Calculated properties

Calculations on HF adsorbed on graphite(0001) (coverage 0.77 per nm², intact) with r²SCAN+rVV10 yield a smallest interatomic distance between non-bonded adsorbate H and surface C atoms of 2.19 Å and a largest change in F–H bond distance upon adsorption of 0.006 Å.